DFT results

- PtSSe (P3m1), Al substituting for Pt (next to 6 Se), 1 in 8: LDA (remark: doubtful) total magnetization of the cell 0.000 μ_B, largest local spin magnetic moment μ_spin 0.000 μ_B
- Cd3HgMgTe5 (Imm2, no. 44), neutral Cd vacancy defect (VCd) (site 2 of 3), cell size N_atoms = 30: r2SCAN+D3(BJ)-ATM (remark: doubtful: the moment doesn't fit the electron count, so bands are partly filled on this k-mesh) total magnetization of the cell 1.19 μ_B, largest local spin magnetic moment μ_spin 0.119 μ_B
- C6Si5Sn (P3m1, no. 156), neutral Si vacancy defect (VSi) (site 3 of 5), cell size N_atoms = 48: WC total magnetization of the cell 0.095 μ_B, largest local spin magnetic moment μ_spin 0.063 μ_B
- MgZnO2 (P3m1), Cu substituting for Zn (site 1 of 2), 1 in 8: RPBE total magnetization of the cell 1 μ_B, largest local spin magnetic moment μ_spin 0.564 μ_B
- germanium nitride (I-43d, no. 220), neutral N vacancy defect (VN), cell size N_atoms = 28: PBE (remark: doubtful) total magnetization of the cell 0.099 μ_B, largest local spin magnetic moment μ_spin 0.004 μ_B
- ordered GaSe0.5S0.5 (P3m1, no. 156), Ge substitutional on Ga (GeGa) (site 4 of 4), substituted fraction x = 1/16: PBE+D3(BJ) (remark: doubtful: the moment doesn't fit the electron count, so bands are partly filled on this k-mesh) total magnetization of the cell 0.556 μ_B, largest local spin magnetic moment μ_spin 0.076 μ_B
- CsH2PO4 (P21), Sn substituting for P, 25% Sn: r²SCAN total magnetization of the cell 1 μ_B, largest local spin magnetic moment μ_spin 0.160 μ_B
- NiPd5 (P-3m1, no. 164), Au substitutional on Pd (AuPd) (site 1 of 3), substituted fraction x = 1/20: r²SCAN (remark: doubtful) total magnetization of the cell 10.37 μ_B
- ordered In0.6Al0.4P (Imm2, no. 44), neutral Al vacancy defect (VAl), cell size N_atoms = 30: r²SCAN total magnetization of the cell 1.096 μ_B, largest local spin magnetic moment μ_spin 0.201 μ_B
- CdMgSSe (Pmm2, no. 25), P substitutional on S (PS), substituted fraction x = 1/8: r²SCAN total magnetization of the cell 1 μ_B, largest local spin magnetic moment μ_spin 0.384 μ_B
- ZrVF6 (I4/mmm), W substituting for V, 1 in 4: PBEsol total magnetization of the cell 1 μ_B, largest local spin magnetic moment μ_spin 2.087 μ_B
- K2NaCl3 (P-3m1), Se substituting for Cl (next to 6 K), under +1.5% of biaxial strain in the (0001) plane ({111} on the underlying cubic axes), 16.7% Se: PBEsol total magnetization of the cell 1 μ_B, largest local spin magnetic moment μ_spin 0.412 μ_B
- ordered W0.75Mo0.25Se2 (P-6m2, no. 187), neutral W vacancy defect (VW) (site 1 of 2), cell size N_atoms = 36: PBE+D3(BJ) (remark: doubtful) total magnetization of the cell 0.440 μ_B, largest local spin magnetic moment μ_spin 0.041 μ_B
- MgS4SeZn4 (Cm, no. 8), Sb substitutional on S (SbS) (site 2 of 4), substituted fraction x = 1/12: PBEsol (remark: doubtful: the moment doesn't fit the electron count, so bands are partly filled on this k-mesh) total magnetization of the cell 0.751 μ_B, largest local spin magnetic moment μ_spin 0.167 μ_B
- CdPSe3 (R-3, no. 148), S substitutional on P (SP), 25% S substitution: LDA (remark: doubtful) total magnetization of the cell 0.211 μ_B, largest local spin magnetic moment μ_spin 0.024 μ_B
- 2H-MoS2 (P63/mmc), neutral Mo vacancy, under +1% of biaxial strain in the (0001) plane, 24-atom cell: LDA (remark: doubtful: the moment doesn't fit the electron count, so bands are partly filled on this k-mesh) total magnetization of the cell 1.52 μ_B, largest local spin magnetic moment μ_spin 0.207 μ_B
- FeGa3 (P42/mnm), Ge substituting for Ga (3-fold site), 4.17% Ge: PBEsol (remark: doubtful: the moment doesn't fit the electron count, so bands are partly filled on this k-mesh) total magnetization of the cell 0.852 μ_B, largest local spin magnetic moment μ_spin 0.270 μ_B
- WMoSe4 (P-6m2), Fe substituting for Mo, 1 in 4: RPBE total magnetization of the cell 2 μ_B, largest local spin magnetic moment μ_spin 1.996 μ_B
- GeN4Si2 (Pm, no. 6), Sb substitutional on Ge (SbGe) (site 1 of 2), substituted fraction x = 1/4: PBE total magnetization of the cell 1 μ_B, largest local spin magnetic moment μ_spin 0.186 μ_B
- Cs6S6SnZn (Cm, no. 8), P substitutional on S (PS) (site 2 of 4), substituted fraction x = 1/12: PBEsol total magnetization of the cell 0.999 μ_B, largest local spin magnetic moment μ_spin 0.288 μ_B
- ordered Cd0.5Zn0.5S (R3m, no. 160), neutral Zn vacancy defect (VZn), cell size N_atoms = 28: PBEsol (remark: doubtful: the moment doesn't fit the electron count, so bands are partly filled on this k-mesh) total magnetization of the cell 0.560 μ_B, largest local spin magnetic moment μ_spin 0.061 μ_B
- ordered Al0.5Ga0.5P (P-4m2, no. 115), neutral Ga vacancy defect (VGa), cell size N_atoms = 32: PBEsol (remark: doubtful: the moment doesn't fit the electron count, so bands are partly filled on this k-mesh) total magnetization of the cell 1.889 μ_B, largest local spin magnetic moment μ_spin 0.161 μ_B
- O6Pb2SnTi (I4mm, no. 107), F substitutional on O (FO) (next to 1 Sn), 8.33% F substitution: PW91 total magnetization of the cell 1 μ_B, largest local spin magnetic moment μ_spin 0.226 μ_B
- ordered Ge0.25Si0.75O2 (P2/m, no. 10), N substitutional on O (NO) (site 4 of 4), 6.25% N substitution: PBE total magnetization of the cell 1 μ_B, largest local spin magnetic moment μ_spin 0.546 μ_B
- In2GaAl3N6 (Cm), Hg substituting for Al (site 3 of 3), 11.1% Hg: WC (remark: doubtful: the moment doesn't fit the electron count, so bands are partly filled on this k-mesh) total magnetization of the cell 0.790 μ_B, largest local spin magnetic moment μ_spin 0.171 μ_B
- orthorhombic perovskite strontium hafnate (Pnma, no. 62), P substitutional on O (PO) (site 2 of 2), 4.17% P substitution: PBEsol total magnetization of the cell 1 μ_B, largest local spin magnetic moment μ_spin 0.306 μ_B
- MgFe2O4 (I41/amd), neutral Fe-on-Mg antisite, 28-atom cell: PBEsol (remark: doubtful: the moment doesn't fit the electron count, so bands are partly filled on this k-mesh) total magnetization of the cell 4.869 μ_B, largest local spin magnetic moment μ_spin 3.729 μ_B
- CsKBrI (Pmm2), neutral K vacancy, under +1% of biaxial strain in the (100) plane (on the ordered crystal's own axes), 32-atom cell: PBEsol (remark: doubtful) total magnetization of the cell 0.900 μ_B
- ordered Mg0.75Zn0.25O (Pm-3m, no. 221), Li substitutional on Zn (LiZn), substituted fraction x = 1/8: r2SCAN+rVV10 (remark: doubtful) total magnetization of the cell 0.259 μ_B, largest local spin magnetic moment μ_spin 0.010 μ_B
- KTaO3 (Pm-3m), neutral Ta vacancy, 35-atom cell: r²SCAN total magnetization of the cell 5 μ_B, largest local spin magnetic moment μ_spin 0.572 μ_B
- CdSSe4Zn4 (Cm, no. 8), Sb substitutional on Zn (SbZn) (site 1 of 4), substituted fraction x = 1/12: RPBE+D3 total magnetization of the cell 1 μ_B, largest local spin magnetic moment μ_spin 0.236 μ_B
- ilmenite-type lithium tantalate (R-3, no. 148), neutral Li self-interstitial (Li(i)), cell size N_atoms = 40: PBE total magnetization of the cell 0.999 μ_B, largest local spin magnetic moment μ_spin 0.206 μ_B